Simulation summary

When single Ni atom on free-standing ML 1H-WSe2 with an in-plane Se divacancy, both vacancies in the top face at adjacent sites (adsorbed from above) is calculated with r2SCAN+rVV10 (remark: this method missed its lab check), the Δz from the sheet mid-plane (positive upward) is 1.62 Å. When 1H-MoTe2 monolayer, free-standing, with one top-side Te point vacancy and one Au atom (adsorbed from above) is calculated with r2SCAN+rVV10 (remark: this method missed its lab check), the Δz from the sheet mid-plane (positive upward) is 1.68 Å. We ran r2SCAN+rVV10 on one Ti atom on defective free-standing monolayer 1H-MoS2 (a single V_S in the upper face) under 6% biaxial tension (transition state for permeation through the layer) and found that its Δz from the sheet mid-plane (positive upward) is 1.09 Å, its Ti Bader charge is 1.40 e, its Hirshfeld magnetic moment of Ti is 0.37 Bohr magnetons, its net magnetic moment (spin) is 2 Bohr magnetons, its r_min(Ti–S) is 2.32 Å and its r_min(Ti–Mo) is 2.43 Å. When one Fe atom on free-standing monolayer InSe with one Se vacancy in the upper face (at its deepest site) is calculated with r2SCAN+rVV10, the Δz from the sheet mid-plane (positive upward) is 0.27 Å, the Fe Bader charge is -0.05 e, the Hirshfeld magnetic moment of Fe is 2.15 Bohr magnetons, the net magnetic moment (spin) is 2 Bohr magnetons and the r_min(Fe–In) is 2.53 Å. We ran r2SCAN+rVV10 on isolated Pt atom on defective free-standing ML GaSe (one V_Se, upper face) (landing site for approach from below) (remark: this method missed its lab check) and found that its Δz from the sheet mid-plane (positive upward) is -2.22 Å. When isolated Co atom on defective free-standing ML GaSe (one V_Se, upper face) (adsorbed from above) is calculated with r2SCAN+rVV10 (remark: this method missed its lab check), the Δz from the sheet mid-plane (positive upward) is 2.29 Å. We ran r2SCAN+rVV10 on one Pb atom on free-standing monolayer 1H-WSe2 with one W vacancy (where it lands from below) (remark: this method missed its lab check) and found that its Δz from the sheet mid-plane (positive upward) is -3.11 Å. When single Pt atom on free-standing monolayer 1H-MoSe2 with a V_MoSe3 vacancy complex (one Mo and three neighbouring Se, cut from the upper face) (landing site for approach from below) is calculated with r2SCAN+rVV10 (remark: this method missed its lab check), the Δz from the sheet mid-plane (positive upward) is 0.11 Å. We ran rev-vdW-DF2 on 1H-TaS2 monolayer, free-standing, with one top-side S point vacancy and one Sn atom (adsorbed from above) (remark: the same calculation in r2SCAN+rVV10 missed its lab check) and found that its Δz from the sheet mid-plane (positive upward) is 2.58 Å. We ran r2SCAN+rVV10 on single Mg atom on freestanding h-BN monolayer with a 21.8° tilt grain boundary of pentagon-heptagon (5-7) pairs containing N-N bonds (adsorbed from above) (remark: this method missed its lab check) and found that its Δz from the sheet mid-plane (positive upward) is 3.41 Å. We ran r2SCAN+rVV10 on lone iridium atom on a free-standing one-layer 1T-SnS2 membrane with one missing S atom in the top face (transition state for permeation through the layer) and found that its Δz from the sheet mid-plane (positive upward) is 0.52 Å, its Ir Bader charge is -0.25 e, its Hirshfeld magnetic moment of Ir is 0.15 Bohr magnetons, its net magnetic moment (spin) is 1 Bohr magnetons, its r_min(Ir–S) is 2.28 Å and its r_min(Ir–Sn) is 2.54 Å. We ran r2SCAN+rVV10 on one Ti atom on free-standing monolayer h-BN with a Stone-Wales defect (at the transition state for passing through) (remark: the atom heals the defect) and found that its Δz from the sheet mid-plane (positive upward) is -1.94 Å, its Ti Bader charge is 0.52 e, its Hirshfeld magnetic moment of Ti is 3.02 Bohr magnetons, its net magnetic moment (spin) is 4 Bohr magnetons, its r_min(Ti–B) is 2.28 Å and its r_min(Ti–N) is 2.32 Å. When lone hafnium atom on a free-standing one-layer 1T-ZrS2 membrane with one missing S atom in the top face (transition state for permeation through the layer) is calculated with r2SCAN+rVV10, the Δz from the sheet mid-plane (positive upward) is 0.84 Å, the Hf Bader charge is 1.68 e, the r_min(Hf–S) is 2.42 Å, the r_min(Hf–Zr) is 3.01 Å and the E_def of the sheet is 3.93 eV. When single Au atom on free-standing monolayer 1H-MoSe2 with one Se of the top layer substituted by O (adsorbed from above) is calculated with r2SCAN+rVV10 (remark: this method missed its lab check), the Δz from the sheet mid-plane (positive upward) is 3.59 Å. We ran r2SCAN+rVV10 on one Ag atom on free-standing monolayer GaS with one S vacancy in the upper face (where it lands from below) (remark: this method missed its lab check) and found that its Δz from the sheet mid-plane (positive upward) is -3.95 Å. We ran r2SCAN+rVV10 on one Ir atom on substrate-free monolayer 1H-WSe2 with one vacant W site (at the global minimum of the potential energy surface) and found that its Δz from the sheet mid-plane (positive upward) is 0.00 Å, its Ir Bader charge is 0.08 e, its Hirshfeld magnetic moment of Ir is 0.18 Bohr magnetons, its net magnetic moment (spin) is 1 Bohr magnetons, its r_min(Ir–Se) is 2.45 Å and its r_min(Ir–W) is 3.06 Å. We ran r2SCAN+rVV10 on single Ag atom on free-standing monolayer 1H-WSe2 with one Se of the top layer substituted by O (transition state for permeation through the layer) and found that its Δz from the sheet mid-plane (positive upward) is -0.21 Å, its Ag Bader charge is 0.18 e, its Hirshfeld magnetic moment of Ag is 0.02 Bohr magnetons, its net magnetic moment (spin) is 1 Bohr magnetons, its r_min(Ag–O) is 2.24 Å and its r_min(Ag–W) is 2.53 Å. When one Sb atom on free-standing monolayer h-BN with a Stone-Wales defect (at the transition state for passing through) is calculated with r2SCAN+rVV10 (remark: the atom heals the defect), the Δz from the sheet mid-plane (positive upward) is -0.11 Å, the Sb Bader charge is 1.28 e, the Hirshfeld magnetic moment of Sb is 0.44 Bohr magnetons, the net magnetic moment (spin) is 1 Bohr magnetons, the r_min(Sb–N) is 1.94 Å and the r_min(Sb–B) is 2.31 Å. When single Hf atom on freestanding h-BN monolayer with a 21.8° tilt grain boundary of pentagon-heptagon (5-7) pairs containing B-B bonds (landing site for approach from below) is calculated with r2SCAN+rVV10 (remark: this method missed its lab check), the Δz from the sheet mid-plane (positive upward) is -1.84 Å. When 1H-WS2 monolayer, free-standing, with one top-side S point vacancy and one Ni atom (transition state for permeation through the layer) is calculated with r2SCAN+rVV10, the Δz from the sheet mid-plane (positive upward) is -0.07 Å, the Ni Bader charge is 0.04 e, the Hirshfeld magnetic moment of Ni is 0.00 Bohr magnetons, the net magnetic moment (spin) is 0 Bohr magnetons, the r_min(Ni–W) is 2.18 Å and the r_min(Ni–S) is 2.29 Å. When Cr adatom on free-standing single-layer hexagonal BN with an SW defect (transition state for permeation through the layer) is calculated with r2SCAN+rVV10 (remark: the atom heals the defect; the highest hop lies on one face, not in the crossing), the Δz from the sheet mid-plane (positive upward) is 2.42 Å, the Cr Bader charge is 0.32 e, the Hirshfeld magnetic moment of Cr is 5.30 Bohr magnetons, the net magnetic moment (spin) is 6 Bohr magnetons, the r_min(Cr–N) is 2.10 Å and the E_def of the sheet is 0.62 eV. We ran r2SCAN+rVV10 on one Al atom on free-standing monolayer 1T-ZrS2 with one S vacancy in the upper face (at the transition state for passing through) and found that its Δz from the sheet mid-plane (positive upward) is -0.02 Å, its Al Bader charge is 1.16 e, its Hirshfeld magnetic moment of Al is 0.00 Bohr magnetons, its net magnetic moment (spin) is 1 Bohr magnetons, its r_min(Al–S) is 2.38 Å and its r_min(Al–Zr) is 2.62 Å. We ran r2SCAN+rVV10 on one Sr atom on free-standing monolayer 1H-MoS2 with a vacancy of one Mo and three of its S neighbours (cut from the upper face) (where it lands from below) (remark: this method missed its lab check) and found that its Δz from the sheet mid-plane (positive upward) is -2.86 Å. We ran r2SCAN+rVV10 on one Re atom on free-standing monolayer 1H-MoS2 with O in place of one S of the upper face (where it lands from above) (remark: this method missed its lab check) and found that its Δz from the sheet mid-plane (positive upward) is 1.79 Å. When single Sb atom on free-standing monolayer 1H-MoS2 with a V_MoS3 vacancy complex (one Mo and three neighbouring S, cut from the upper face) (landing site for approach from below) is calculated with r2SCAN+rVV10 (remark: this method missed its lab check), the Δz from the sheet mid-plane (positive upward) is -2.14 Å. When isolated Cr atom on defective free-standing ML GaS (one V_S, upper face) (at the global minimum of the potential energy surface) is calculated with r2SCAN+rVV10, the Δz from the sheet mid-plane (positive upward) is 0.05 Å, the Cr Bader charge is 0.45 e, the Hirshfeld magnetic moment of Cr is 2.11 Bohr magnetons, the net magnetic moment (spin) is 2 Bohr magnetons, the r_min(Cr–Ga) is 2.37 Å and the r_min(Cr–S) is 2.51 Å. When one Ag atom on defective free-standing monolayer 1H-MoS2 (a single V_S in the upper face) under 6% biaxial tension (adsorbed from above) is calculated with r2SCAN+rVV10 (remark: this method missed its lab check), the Δz from the sheet mid-plane (positive upward) is 1.85 Å. We ran r2SCAN+rVV10 on one W atom on free-standing monolayer 1H-WS2 with O in place of one S of the upper face (where it lands from below) (remark: this method missed its lab check) and found that its Δz from the sheet mid-plane (positive upward) is -2.70 Å. When one Sn atom on free-standing monolayer 1T-HfS2 with one S vacancy in the upper face (where it lands from below) is calculated with r2SCAN+rVV10 (remark: this method missed its lab check), the Δz from the sheet mid-plane (positive upward) is -3.10 Å. When isolated W atom on defective free-standing ML GaSe (one V_Se, upper face) (landing site for approach from below) is calculated with r2SCAN+rVV10 (remark: this method missed its lab check), the Δz from the sheet mid-plane (positive upward) is -1.31 Å. When isolated Mo atom on defective free-standing ML GaS (one V_S, upper face) (at the global minimum of the potential energy surface) is calculated with r2SCAN+rVV10, the Δz from the sheet mid-plane (positive upward) is 0.10 Å, the Mo Bader charge is 0.17 e, the Hirshfeld magnetic moment of Mo is 1.28 Bohr magnetons, the net magnetic moment (spin) is 2 Bohr magnetons, the r_min(Mo–Ga) is 2.45 Å and the r_min(Mo–S) is 2.61 Å. When single Zr atom on free-standing monolayer 1H-MoS2 with a V_MoS3 vacancy complex (one Mo and three neighbouring S, cut from the upper face) (adsorbed from above) is calculated with r2SCAN+rVV10 (remark: this method missed its lab check), the Δz from the sheet mid-plane (positive upward) is -0.10 Å.